Q: What does DFT-PBEsol give for the band of the rock of CH3 bonded to Si (mixed with the antisymmetric Si-C stretch of CH3 bonded to Si; the 2nd highest in wavenumber of 3 such; 2 modes per cell) at the reacting site before the step O-SiMe3* + WF6 → O-WF5* + SiMe3F (earlier: SiMe3(NMe2) binds at O-H and loses NMe2 as HNMe2) on OH-terminated α-cristobalite SiO2(101) with 4.9 single Si-OH groups per nm² (cell covering 1.6 square nanometres) (remark: not checked against measurements; rough, from few k-points)?
A: The IIR per cell (in-plane, x + y) is 74 km/mol.

Q: What does DFT-HSE06 give for a defect pair of a substitutional Al impurity at the Hf site and a substitutional W impurity at the Hf site (Al_Hf–W_Hf) in monoclinic HfO2 in #14 (ground-state configuration in each charge state) (remark: the supercell may bias an open shell's anisotropy; not checked against measurements)?
A: The ΔE^f (q = -1, EF = Ev, hydrostatic, ΔV/V0 = -1.5%) is -132 meV, the ΔE^f (q = -1, EF = Ev, hydrostatic, ΔV/V0 = +1.5%) is 156 meV, the formation energy at -2% (001) biaxial strain relative to the unstrained crystal, charge state -1, Fermi level at the valence band maximum is -401 meV, the formation energy at +2% (001) biaxial strain relative to the unstrained crystal, charge state -1, Fermi level at the valence band maximum is 337 meV, the ΔEf (q = -1, EF = E_VBM) at -1% strain under uniaxial stress along [100] is 1 meV and the ΔEf (q = -1, EF = E_VBM) at +1% strain under uniaxial stress along [100] is 5 meV.